Simulation summary

Q: What does DFT (r2SCAN) give for an O atom (bonded to 1 Ga and 2 Zn; 3.25 Å from the defect) at an O vacancy (charge 0; the missing O was bonded to 1 In and 2 Zn; nearest metals Zn at 1.6 Å, Zn at 1.7 Å, In at 1.9 Å, Zn at 3.0 Å and Zn at 3.0 Å) in amorphous mixed oxide of indium, gallium and zinc in the atomic proportions 1:3:6 (remark: not checked against measurements; a learned potential made the glass; with the core hole its sign may differ)?
A: The initial-state O 1s core-level binding energy shift relative to the O average in the defect-free film is -0.17 eV and the initial-state contribution to the O 1s binding energy shift, referenced to the same atom with no defect present is 0.09 eV.

Q: What does DFT (r2SCAN) give for an O atom (bonded to 3 In and 1 Zn; 3.79 Å from the defect) at an O vacancy (charge +2; the missing O was bonded to 2 In and 1 Zn; nearest metals In at 2.1 Å, Zn at 2.2 Å, In at 2.6 Å, In at 3.3 Å and In at 3.4 Å) in amorphous mixed oxide of indium, gallium and zinc in the atomic proportions 10:1:1 (remark: not checked against measurements; a learned potential made the glass; without the cell's charged background, about 0.2 eV higher per unit of positive charge; with the core hole its sign may differ)?
A: The initial-state O 1s core-level binding energy shift relative to the O average in the defect-free film is -0.32 eV and the initial-state contribution to the O 1s binding energy shift, referenced to the same atom with no defect present is -0.02 eV.

Q: What does DFT (r2SCAN) give for an O atom (bonded to 1 In, 1 Ga and 1 Zn; 2.84 Å from the defect) at an O vacancy (charge 0; the missing O was bonded to 1 Ga and 2 Zn; nearest metals Zn at 1.6 Å, Ga at 1.7 Å, Zn at 1.8 Å, Zn at 2.7 Å and Zn at 3.3 Å) in amorphous form of InGaZnO4 (remark: not checked against measurements; a learned potential made the glass; with the core hole its sign may differ)?
A: The initial-state O 1s core-level binding energy shift relative to the O average in the defect-free film is -0.32 eV and the initial-state contribution to the O 1s binding energy shift, referenced to the same atom with no defect present is -0.04 eV.

Q: What does DFT (r2SCAN) give for an O atom (bonded to 3 Zn; 2.57 Å from the defect) at interstitial H (charge -1; as H on metal; nearest metals Zn at 1.7 Å, Zn at 1.9 Å, Zn at 2.3 Å, Zn at 2.8 Å and Zn at 3.0 Å) in amorphous Ga-Zn-O with Ga:Zn = 1:1 (remark: not checked against measurements; a learned potential made the glass; usually not the lowest form at this charge; includes a lasting rearrangement of the glass; without the cell's charged background, about 0.2 eV higher per unit of positive charge; with the core hole its sign may differ)?
A: The initial-state O 1s core-level binding energy shift relative to the O average in the defect-free film is -0.61 eV and the initial-state contribution to the O 1s binding energy shift, referenced to the same atom with no defect present is -0.20 eV.

Q: What does DFT (r2SCAN) give for an O atom (bonded to 1 In, 2 Ga and 1 Zn; 2.69 Å from the defect) at an O vacancy holding one H (charge +1; as H on metal; the missing O was bonded to 1 In and 2 Ga; nearest metals Ga at 1.7 Å, In at 2.0 Å, Ga at 2.8 Å, Ga at 2.9 Å and Ga at 3.3 Å) in amorphous mixed oxide of indium, gallium and zinc in the atomic proportions 2:3:1 (remark: not checked against measurements; a learned potential made the glass; without the cell's charged background, about 0.2 eV higher per unit of positive charge; with the core hole its sign may differ)?
A: The initial-state O 1s core-level binding energy shift relative to the O average in the defect-free film is 0.24 eV and the initial-state contribution to the O 1s binding energy shift, referenced to the same atom with no defect present is -0.17 eV.

Q: What does DFT (r2SCAN) give for an O atom (bonded to 1 In and 3 Zn; 3.23 Å from the defect) at an O vacancy (charge 0; the missing O was bonded to 3 In and 1 Zn; nearest metals Zn at 1.6 Å, In at 1.9 Å, In at 2.5 Å, In at 2.9 Å and In at 3.1 Å) in amorphous mixed oxide of indium, gallium and zinc in the atomic proportions 3:1:2 (remark: not checked against measurements; a learned potential made the glass; it may ionize in a larger cell; with the core hole its sign may differ)?
A: The initial-state O 1s core-level binding energy shift relative to the O average in the defect-free film is 0.05 eV and the initial-state contribution to the O 1s binding energy shift, referenced to the same atom with no defect present is -0.18 eV.

Task: estimate the DFT (r2SCAN) result for an O atom (bonded to 1 Ga and 2 Zn; 3.21 Å from the defect) at an O vacancy (charge 0; the missing O was bonded to 2 In and 2 Zn; nearest metals Zn at 1.7 Å, In at 1.7 Å, In at 2.3 Å, Zn at 3.0 Å and Ga at 3.5 Å) in amorphous mixed oxide of indium, gallium and zinc in the atomic proportions 1:1:2 (remark: not checked against measurements; a learned potential made the glass; the structure isn't a minimum in HSE06; with the core hole its sign may differ).
Answer: initial-state O 1s core-level binding energy shift relative to the O average in the defect-free film -0.75 eV and initial-state contribution to the O 1s binding energy shift, referenced to the same atom with no defect present -0.09 eV

Q: What does DFT (r2SCAN) give for an O atom (bonded to 2 In and 2 Ga; 3.67 Å from the defect) at an O vacancy holding one H (charge +1; as H on metal; the missing O was bonded to 3 In and 1 Zn; nearest metals In at 2.0 Å, In at 2.2 Å, Zn at 2.3 Å, In at 2.4 Å and Zn at 3.2 Å) in amorphous mixed oxide of indium, gallium and zinc in the atomic proportions 4:1:1 (remark: not checked against measurements; a learned potential made the glass; without the cell's charged background, about 0.2 eV higher per unit of positive charge; with the core hole its sign may differ)?
A: The initial-state O 1s core-level binding energy shift relative to the O average in the defect-free film is 0.67 eV and the initial-state contribution to the O 1s binding energy shift, referenced to the same atom with no defect present is 0.15 eV.

Q: What does DFT (r2SCAN) give for an O atom (bonded to 1 In and 2 Ga; 2.71 Å from the defect) at an O vacancy holding two H (charge 0; as two H on metals; the missing O was bonded to 1 In and 3 Ga; nearest metals Ga at 2.1 Å, Ga at 2.1 Å, In at 2.3 Å, Ga at 2.8 Å and In at 3.5 Å) in amorphous In-Ga-O with In:Ga = 1:5 (remark: not checked against measurements; a learned potential made the glass; with the core hole its sign may differ)?
A: The initial-state O 1s core-level binding energy shift relative to the O average in the defect-free film is 0.28 eV and the initial-state contribution to the O 1s binding energy shift, referenced to the same atom with no defect present is -0.34 eV.

Task: estimate the DFT (r2SCAN) result for an O atom (bonded to 2 In and 2 Zn; 2.64 Å from the defect) at an O vacancy (charge +2; the missing O was bonded to 1 In and 4 Zn; nearest metals Zn at 2.0 Å, Zn at 2.0 Å, In at 2.3 Å, Zn at 2.8 Å and Zn at 2.9 Å) in amorphous In-Zn-O with In:Zn = 1:3 (remark: not checked against measurements; a learned potential made the glass; without the cell's charged background, about 0.2 eV higher per unit of positive charge; with the core hole its sign may differ).
Answer: initial-state O 1s core-level binding energy shift relative to the O average in the defect-free film 0.39 eV and initial-state contribution to the O 1s binding energy shift, referenced to the same atom with no defect present 0.16 eV

Task: estimate the DFT (r2SCAN) result for an O atom (bonded to 2 In and 2 Zn; 2.59 Å from the defect) at interstitial H (charge -1; as H on metal; nearest metals Zn at 1.6 Å, Zn at 2.0 Å, Ga at 2.5 Å, In at 3.2 Å and In at 3.2 Å) in amorphous mixed oxide of indium, gallium and zinc in the atomic proportions 4:2:3 (remark: not checked against measurements; a learned potential made the glass; usually not the lowest form at this charge; without the cell's charged background, about 0.2 eV higher per unit of positive charge; with the core hole its sign may differ).
Answer: initial-state O 1s core-level binding energy shift relative to the O average in the defect-free film -0.28 eV and initial-state contribution to the O 1s binding energy shift, referenced to the same atom with no defect present -0.31 eV

Task: estimate the DFT (r2SCAN) result for an O atom (bonded to 3 In and 1 Ga; 3.57 Å from the defect) at interstitial H (charge -1; as a hydroxyl; nearest metals Ga at 2.5 Å, Ga at 2.6 Å, In at 2.8 Å, Ga at 3.1 Å and Ga at 3.1 Å) in amorphous In-Ga-Zn oxide (In:Ga:Zn = 2:1:1) (remark: not checked against measurements; a learned potential made the glass; it may ionize in a larger cell; metals trap two of the electrons, and in HSE06 such forms are almost never as stable as charge +1; includes a lasting rearrangement of the glass; without the cell's charged background, about 0.2 eV higher per unit of positive charge; with the core hole its sign may differ).
Answer: initial-state O 1s core-level binding energy shift relative to the O average in the defect-free film 0.24 eV and initial-state contribution to the O 1s binding energy shift, referenced to the same atom with no defect present 0.07 eV

Q: What does DFT (r2SCAN) give for an O atom (bonded to 2 In and 1 Ga; to 3 In and 1 Ga without the defect; 2.64 Å from the defect) at an O vacancy (charge +2; the missing O was bonded to 3 In and 1 Ga; nearest metals In at 2.2 Å, Ga at 2.3 Å, In at 2.5 Å, In at 2.6 Å and Ga at 3.8 Å) in amorphous In-Ga oxide (In:Ga = 1:1) (remark: not checked against measurements; a learned potential made the glass; without the cell's charged background, about 0.2 eV higher per unit of positive charge; with the core hole its sign may differ)?
A: The initial-state O 1s core-level binding energy shift relative to the O average in the defect-free film is -0.03 eV and the initial-state contribution to the O 1s binding energy shift, referenced to the same atom with no defect present is 0.20 eV.

Task: estimate the DFT (r2SCAN) result for an O atom (neighbours Zn at 1.97 Å (which has 4 O), Zn at 2.04 Å (5 O), In at 2.11 Å (5 O), In at 2.18 Å (6 O)) in amorphous mixed oxide of indium, gallium and zinc in the atomic proportions 2:1:2 (sample 4, generated by quenching, no defect introduced) (remark: not checked against measurements; a learned potential made the glass).
Answer: initial-state O 1s core-level binding energy shift relative to the O average in the defect-free film 0.15 eV

Q: What does DFT (r2SCAN) give for an O atom (of a hydroxyl; neighbours Ga at 1.94 Å (which has 5 O), Ga at 2.00 Å (5 O); H at 0.971 Å; 0.97 Å from the defect) at an O vacancy holding two H (charge +2; as one H on metal and a hydroxyl; the missing O was bonded to 1 In, 1 Ga and 2 Zn; nearest metals Ga at 1.7 Å, Zn at 2.1 Å, Zn at 2.3 Å, In at 2.8 Å and Ga at 3.5 Å) in amorphous mixed oxide of indium, gallium and zinc in the atomic proportions 1:3:2 (remark: not checked against measurements; a learned potential made the glass; without the cell's charged background, about 0.2 eV higher per unit of positive charge; with the core hole its sign may differ)?
A: The initial-state O 1s core-level binding energy shift relative to the O average in the defect-free film is 1.34 eV and the initial-state contribution to the O 1s binding energy shift, referenced to the same atom with no defect present is 1.67 eV.

Q: What does DFT (r2SCAN) give for an O atom (bonded to 1 In, 2 Ga and 1 Zn; 3.74 Å from the defect) at interstitial H (charge +1; as a hydroxyl; nearest metals Zn at 2.5 Å, Zn at 2.5 Å, Zn at 2.5 Å, Ga at 3.2 Å and Ga at 3.2 Å) in amorphous mixed oxide of indium, gallium and zinc in the atomic proportions 1:2:1 (remark: not checked against measurements; a learned potential made the glass; without the cell's charged background, about 0.2 eV higher per unit of positive charge; with the core hole its sign may differ)?
A: The initial-state O 1s core-level binding energy shift relative to the O average in the defect-free film is 0.17 eV and the initial-state contribution to the O 1s binding energy shift, referenced to the same atom with no defect present is 0.05 eV.

Task: estimate the DFT (r2SCAN) result for an O atom (bonded to 4 Zn; 3.47 Å from the defect) at an O vacancy (charge 0; the missing O was bonded to 4 Zn; nearest metals Zn at 1.7 Å, Zn at 1.9 Å, Zn at 1.9 Å, Zn at 3.0 Å and In at 3.4 Å) in amorphous In-Ga-Zn oxide (In:Ga:Zn = 1:1:4) (remark: not checked against measurements; a learned potential made the glass; with the core hole its sign may differ).
Answer: initial-state O 1s core-level binding energy shift relative to the O average in the defect-free film -0.02 eV and initial-state contribution to the O 1s binding energy shift, referenced to the same atom with no defect present -0.15 eV

Task: estimate the DFT (r2SCAN) result for an O atom (bonded to 1 In and 2 Ga; 2.89 Å from the defect) at interstitial H (charge -1; as H on metal; nearest metals Ga at 1.6 Å, Ga at 2.2 Å, Ga at 3.2 Å, Ga at 3.3 Å and In at 3.4 Å) in amorphous mixed oxide of indium, gallium and zinc in the atomic proportions 1:4:1 (remark: not checked against measurements; a learned potential made the glass; usually not the lowest form at this charge; includes a lasting rearrangement of the glass; without the cell's charged background, about 0.2 eV higher per unit of positive charge; with the core hole its sign may differ).
Answer: initial-state O 1s core-level binding energy shift relative to the O average in the defect-free film 0.11 eV and initial-state contribution to the O 1s binding energy shift, referenced to the same atom with no defect present 0.11 eV

Q: What does DFT (r2SCAN) give for an O atom (bonded to 2 In and 1 Ga; 2.99 Å from the defect) at an O vacancy (charge +2; the missing O was bonded to 2 In and 2 Zn; nearest metals In at 2.2 Å, In at 2.3 Å, Zn at 2.4 Å, Zn at 2.8 Å and Zn at 3.0 Å) in amorphous In-Ga-Zn oxide (In:Ga:Zn = 3:1:1) (remark: not checked against measurements; a learned potential made the glass; without the cell's charged background, about 0.2 eV higher per unit of positive charge; with the core hole its sign may differ)?
A: The initial-state O 1s core-level binding energy shift relative to the O average in the defect-free film is 0.30 eV and the initial-state contribution to the O 1s binding energy shift, referenced to the same atom with no defect present is 0.33 eV.

Task: estimate the DFT (r2SCAN) result for an O atom (bonded to 1 In, 2 Ga and 1 Zn; to 1 In and 2 Ga without the defect; 3.22 Å from the defect) at interstitial H (charge +1; as a hydroxyl; nearest metals Ga at 2.2 Å, Ga at 2.5 Å, Ga at 2.7 Å, In at 2.8 Å and Ga at 3.3 Å) in amorphous mixed oxide of indium, gallium and zinc in the atomic proportions 2:2:1 (remark: not checked against measurements; a learned potential made the glass; without the cell's charged background, about 0.2 eV higher per unit of positive charge; with the core hole its sign may differ).
Answer: initial-state O 1s core-level binding energy shift relative to the O average in the defect-free film 0.25 eV and initial-state contribution to the O 1s binding energy shift, referenced to the same atom with no defect present 0.17 eV

Task: estimate the DFT (r2SCAN) result for an O atom (bonded to 1 Ga and 2 Zn; 3.24 Å from the defect) at an O vacancy (charge 0; the missing O was bonded to 4 Zn; nearest metals Zn at 1.6 Å, Zn at 1.7 Å, Zn at 1.7 Å, Zn at 1.9 Å and Zn at 3.7 Å) in amorphous Ga-Zn oxide (Ga:Zn = 1:5) (remark: not checked against measurements; a learned potential made the glass; with the core hole its sign may differ).
Answer: initial-state O 1s core-level binding energy shift relative to the O average in the defect-free film -0.13 eV and initial-state contribution to the O 1s binding energy shift, referenced to the same atom with no defect present 0.05 eV

Task: estimate the PBEsol on HSE06 geometries result for the model's only O atom bonded to one Ga and one Hf in the amorphous HfO2 in a stack of HfO2/GaAs(110) stack (remark: atoms' shifts narrowly missed their lab check; one small model of the interface).
Answer: initial-state O 1s core-level shift relative to the mean line inside amorphous HfO2 -1.00 eV

Task: estimate the PBEsol on r2SCAN geometries result for the model's only O atom bonded to two Al and two Mo in the amorphous Al2O3 in a stack of a-Al2O3 with Mo(110) top and bottom electrodes (remark: atoms' shifts narrowly missed their lab check; one small model of the interface; the stack has a lower, rebuilt form; the shift's zero is unsure by a few tenths of an eV).
Answer: initial-state O 1s binding-energy shift (relative to the mean line 3 to 5.5 Å from the metal in the amorphous Al2O3) 0.70 eV

Task: estimate the DFT (r2SCAN) result for an O atom (bonded to 3 In and 1 Ga; 3.88 Å from the defect) at an O vacancy holding two H (charge +2; as one H on metal and a hydroxyl; the missing O was bonded to 4 In; nearest metals In at 2.1 Å, In at 2.2 Å, In at 2.3 Å, In at 2.6 Å and In at 3.6 Å) in amorphous In-Ga-O with In:Ga = 2:1 (remark: not checked against measurements; a learned potential made the glass; without the cell's charged background, about 0.2 eV higher per unit of positive charge; with the core hole its sign may differ).
Answer: initial-state O 1s core-level binding energy shift relative to the O average in the defect-free film 1.04 eV and initial-state contribution to the O 1s binding energy shift, referenced to the same atom with no defect present 0.36 eV